Calculated properties

formula & case & functional & remark & areal density of contacts from the film's Sc to the electrode's Ti [per nm²] & shortest length of contacts from the film's Sc to the electrode's Ti [Å] & mean length of contacts from the film's Sc to the electrode's Ti [Å] \\
\hline
shorted parallel-plate capacitor made of (0001)-oriented WZ Al$_{0.67}$Sc$_{0.33}$N and (111)-oriented, titanium-terminated TiN electrodes & 8 cation planes thick, ordered alloy with zigzag chains of the rarer cation, rock-salt TiN strained to fit the film, abrupt single-domain model, with Nb in place of the metal of the electrode's first plane at its top interface, polarized toward the top interface, at the interface that the polarization points away from & r2SCAN+rVV10 & not checked against measurements; the electrode is strained by up to 5.6% & 14.5 & 2.69 & 3.18 \\